DFT results

Formula	Space group	Case	Method	Remark	Result
Si(110) with a monolayer of H (one on each outermost Si atom)	-	etch step (*Si)(*SiH)2SiH + CF2(g) → (*SiH)2SiH-CF2-*Si (CF2 inserting into the Si-Si back bond), simulation cell of 1.25 nm²	HSE06-D3(BJ)//r2SCAN+rVV10 with a CCSD(T) cluster correction	not checked against measurements	adsorption energy before reaction (negative if bound) -0.13 eV; reaction energy (from the separated reactants to the product) -1.04 eV
unsupported 8-cation-layer (101) slab cleaved from ferroelectric o-ZrO₂ (Pca21)	-	polar axis along c, 1×2 supercell, 1 O²⁻ transferred from the negative to the positive surface per 74 Å²	one-shot HSE06 on r2SCAN+rVV10 orbitals and geometries	this method missed its lab check; the k-mesh can miss a band edge	ionisation energy (from the bulk band edge, polarization's positive face) 7.58 eV; ionisation energy (from the bulk band edge, polarization's negative face) 7.17 eV
monoclinic HfO2	P21/c	Sr on Hf's site next to interstitial H, net spin 1 μB at charge 0 and 0 μB at charge -1	DD-r2SCAN + one-dimensional multiphonon theory with HSE06 coupling	one charge is never the lowest (negative U); the host also self-traps holes; from an extrapolated curve; near or past the s-wave limit, so it only shows fast capture; such values missed their lab check badly, and real capture can be far faster	direct multiphonon capture cross-section at 300 K (hole capture at charge -1) 5.6e-14 cm²
1L-GaS on polar 1L α-In₂Se₃	-	2×2/√3×√3 stacking, 30° rotation, mismatch taken up by the polar layer, its sixfold-coordinated side facing GaS and its dipole pointing away	rev-vdW-DF2	not checked against measurements	valence band maximum relative to the vacuum above -6.268 eV; conduction band minimum relative to the vacuum above -5.725 eV
amorphous indium gallium zinc oxide with an atomic ratio of In:Ga:Zn = 5:1:6	-	O atom (bonded to 1 In and 3 Zn; 3.02 Å from the defect) at an O vacancy (charge 0; the missing O was bonded to 1 In, 1 Ga and 2 Zn; nearest metals Ga at 1.5 Å, In at 2.0 Å, Zn at 2.1 Å, Zn at 2.8 Å and Zn at 2.9 Å)	LAK on r2SCAN geometries	such values missed their lab check; a learned potential made the glass	quadrupole coupling C_Q of ¹⁷O 1.47 MHz
SiF₃ adsorbed on the TiSi₂ (131) facet terminated by silicon and titanium (C54 structure, a axis shortest, c axis longest)	-	-	RPBE//rev-vdW-DF2	the same calculation in rev-vdW-DF2 missed its lab check	formation energy (against HF(g), SiH4(g) and H2(g)) -4.10 eV
an extra C atom in amorphous TiSi	-	in one cell, at the highest saddle of the easiest endless path, with nearby atoms Si 1.80, Ti 1.99, Ti 2.12, Ti 2.15 Å away	DFT (r2SCAN)	a learned potential made the glass	Bader charge of C -2.06 e; rough partial volume of C 7.7 Å³; largest displacement of a host atom (one of Si) 0.56 Å
indium gallium oxide (amorphous, 1 In per 2 Ga)	-	In atom (with a share of the trapped electrons; neighbours O at 2.10, 2.14, 2.39 and 2.49 Å; nearest metal Ga at 2.75 Å; 1.9 Å from the defect) at an O vacancy (charge 0; the missing O was bonded to 2 In and 1 Ga; nearest metals Ga at 1.6 Å, In at 1.9 Å, In at 2.4 Å, Ga at 3.0 Å and Ga at 3.4 Å)	DFT (r2SCAN)	such values missed their lab check, which had only other elements; a learned potential made the glass	quadrupole coupling C_Q of ¹¹⁵In -363 MHz; field-gradient asymmetry η 0.71